{"compound": "pristine Mo(110) slab", "system": "band of the symmetric Mo-N stretch of N bonded to two C and two Mo (mixed with the motion of the slab's own bonds; one mode per cell) at the reacting site after the step SiMe3(NMe2) → SiMe3* + NMe2*, lateral cell size 1.1 nm²", "method": "rev-vdW-DF2", "remark": "not checked against measurements; the product may have lower forms", "infrared band strength per cell for out-of-plane polarisation [km/mol]": 0.8}
{"compound": "pristine Ru(0001) slab", "system": "band of the symmetric Ru-Ti stretch of Ti bonded to two Cl and four Ru (mixed with the symmetric Ti-Cl stretch of Cl bonded to Ru and Ti; one mode per cell) at the reacting site after the step TiCl3* → TiCl2* + Cl* (earlier: TiCl4 dissociates at its bond to Cl), lateral cell size 1.0 nm²", "method": "rev-vdW-DF2", "remark": "not checked against measurements; the product may have lower forms", "infrared band strength per cell for out-of-plane polarisation [km/mol]": 9.5}
{"compound": "β-Si3N4(0001) with 6.0 NH2 and 6.0 NH per nm²", "system": "band of the wag of NH2 bonded to Ru and Si (one mode per cell) at the reacting site after the step Ru(dmbd)(CO)3 → Ru(dmbd)(CO)2* + CO (dmbd = 2,3-dimethylbutadiene), 1.5 nm² cell", "method": "rev-vdW-DF2", "remark": "not checked against measurements; the product may have lower forms", "infrared band strength per cell for out-of-plane polarisation [km/mol]": 55}
{"compound": "α-cristobalite SiO₂(101) surface with 4.9 single silanol groups per nm²", "system": "band of the O-H stretch of hydrogen-bonded OH bonded to Si (the highest in wavenumber of 3 such; one mode per cell) at the reacting site after the step O-SiMe3* + Sn(NMe2)4 → O-Sn(NMe2)3* + SiMe3(NMe2) (earlier: SiMe3(NMe2) binds at O-H and loses NMe2 as HNMe2), lateral cell size 1.6 nm²", "method": "PBEsol", "remark": "not checked against measurements; the product may have lower forms; rough, from few k-points", "per-cell infrared absorption intensity summed over x and y in the surface plane [km/mol]": 930}